Simulation summary

PBEsol gives Sb_5 cluster on 1L-MoSe2 (no reaction with the surface) (remark: the same calculation in r2SCAN+rVV10 missed its lab check) an energy of the heaped or upright form relative to the flat-lying form of -1.03 eV.
RPBE predicts that Zn2 cluster adsorbed on clean NiAl(110) (no reaction with the surface) (remark: the same calculation in r2SCAN+rVV10 missed its lab check) has an energy of the heaped or upright form relative to the flat-lying form of 0.37 eV.
r²SCAN+rVV10 gives Bi_2/TiO2(110) (rutile, clean surface) (no reaction with the surface) (remark: this method missed its lab check; depends on the slab's thickness) an energy of the heaped or upright form relative to the flat-lying form of 0.60 eV.
r²SCAN+rVV10 predicts that Pt_4 cluster on 1L-MoTe2 (no reaction with the surface) (remark: this method missed its lab check) has an energy of the heaped or upright form relative to the flat-lying form of -0.88 eV.
PBEsol gives a supported Ag2 cluster on low-cristobalite SiO2(101) covered with OSiMe3 at 2.4 groups/nm² and OH at 2.4 groups/nm² (no reaction with the surface) (remark: the same calculation in r2SCAN+rVV10 missed its lab check; may include a change of the surface itself; an atom lies within the surface; the flat form isn't level) an energy of the heaped or upright form relative to the flat-lying form of 0.05 eV.
PBEsol gives Zn3 cluster adsorbed on clean RuAl(110) (no reaction with the surface) (remark: the same calculation in r2SCAN+rVV10 missed its lab check) an energy of the heaped or upright form relative to the flat-lying form of 1.48 eV.
PBEsol gives a 3-atom Mn cluster on TiN(111), with a full layer of O in the places of the next N (unreacted with the surface) (remark: the same calculation in r2SCAN+rVV10 missed its lab check; an idealized termination) an energy of the heaped or upright form relative to the flat-lying form of 0.59 eV.
r²SCAN+rVV10 gives a 4-atom Nb cluster on bare AlN(10-10) (unreacted with the surface) (remark: this method missed its lab check; the flat form isn't level) an energy of the heaped or upright form relative to the flat-lying form of 1.16 eV.
PBEsol gives Re_6 cluster on 1L-MoS2 (no reaction with the surface) (remark: the same calculation in r2SCAN+rVV10 missed its lab check) an energy of the heaped or upright form relative to the flat-lying form of -3.10 eV.
r²SCAN+rVV10 predicts that 4-atom Sn cluster on H-covered Si(100)-(2×1), each dimer atom bearing one H (no reaction with the surface) (remark: this method missed its lab check; rests on an intact structure that is metastable against reacting with the surface) has an energy of the heaped or upright form relative to the flat-lying form of -0.11 eV.
PBEsol gives an adsorbed niobium cluster of 4 atoms on the clean Ta-terminated θ-TaN(0001) surface (no reaction with the surface) (remark: the same calculation in r2SCAN+rVV10 missed its lab check) an energy of the heaped or upright form relative to the flat-lying form of 1.19 eV.
HSE06+D3(BJ)//r²SCAN+rVV10 gives Re2 cluster adsorbed on clean GaAs(110) (no reaction with the surface) (remark: the same calculation in r2SCAN+rVV10 missed its lab check; may include a change of the surface itself; an atom lies within the surface; rests on an intact structure that is metastable against reacting with the surface; the flat form isn't level) an energy of the heaped or upright form relative to the flat-lying form of 0.56 eV.
PBEsol predicts that Mn_2 cluster on Ru(0001) fully covered with H occupying the fcc hollow sites (no reaction with the surface) (remark: the same calculation in r2SCAN+rVV10 missed its lab check; rests on an intact structure that is metastable against reacting with the surface) has an energy of the heaped or upright form relative to the flat-lying form of 1.89 eV.
r²SCAN+rVV10 predicts that 4-atom Re nucleus on a Co(0001) substrate (no reaction with the surface) (remark: this method missed its lab check; the program warned about an electronic state) has an energy of the heaped or upright form relative to the flat-lying form of 1.97 eV.
r²SCAN+rVV10 gives a 6-atom Mn cluster on β-Si3N4(10-10) with 4.5 NH2 and 4.5 NH per nm² (no reaction with the surface) (remark: this method missed its lab check; its magnetic state differs between methods; the flat form isn't level) an energy of the heaped or upright form relative to the flat-lying form of -2.14 eV.
RPBE predicts that 5-atom Re nucleus on a Rh(111) substrate (no reaction with the surface) (remark: the same calculation in r2SCAN+rVV10 missed its lab check) has an energy of the heaped or upright form relative to the flat-lying form of 0.06 eV.
rev-vdW-DF2 gives Zn_6 on unpassivated Ge(100) p(2×2) (buckled-dimer reconstruction) (no reaction with the surface) (remark: the same calculation in r2SCAN+rVV10 missed its lab check; may include a change of the surface itself; an atom lies within the surface) an energy of the heaped or upright form relative to the flat-lying form of 0.73 eV.